Compound & Case & Method & Remark & Soft TO mode frequency for E ∥ a [cm-1] & Soft TO mode frequency for E ∥ b [cm-1] & c-axis soft-mode frequency [cm-1] & Proportion of the ionic dielectric response along a arising from the soft phonon & Relative contribution of the soft mode to the lattice dielectric constant along b & Soft-mode fraction of the ionic dielectric tensor component ε$_{ion}$,cc \\
\hline
a (001) superlattice of perovskite CaTiO3 and CaHfO3 & 1 and 1 cation planes in turn, stress-free, space group P21, pseudocubic axes a ≤ b & PBEsol & the same calculation in r2SCAN+rVV10 missed its lab check; the cell is polar, so this may be a frozen ferroelectric's response & 95 & 142 & 171 & 0.11 & 0.14 & 0.12 \\
Ruddlesden-Popper Sr$_5$Ti$_4$O$_{13}$ in which La occupies 1 of the Sr sites and Al occupies 1 of the Ti sites in each 2-formula-unit cell & lowest arrangement found, stress-free, space group P1, the ideal Ruddlesden-Popper cell's axes a ≤ b & PBEsol & the same calculation in r2SCAN+rVV10 missed its lab check; functionals disagree on whether it's polar; the cell is polar, so this may be a frozen ferroelectric's response & 40 & 55 & 278 & 0.18 & 0.28 & 0.19 \\